DFT results

free-standing 2H-MoS₂ monolayer with Pt at the S site
functional: HSE06
remark: a hybrid suits the metal reservoir poorly; a lower bound, as the guest's own compounds aren't counted; not checked against measurements
formation energy of the neutral defect under Mo-rich conditions, with μ_Pt referenced to fcc Pt: 1.44 eV
formation energy of the neutral defect under S-rich conditions, with μ_Pt referenced to fcc Pt: 2.90 eV

Nb substituting for W in an isolated 2H-WSe₂ monolayer biaxially stretched by 2%
functional: r2SCAN+rVV10
remark: a lower bound, as the guest's own compounds aren't counted; not checked against measurements
formation energy at q = 0 under tungsten-rich conditions with body-centered cubic niobium as the Nb source: -1.11 eV
formation energy at q = 0 under selenium-rich conditions with body-centered cubic niobium as the Nb source: -2.69 eV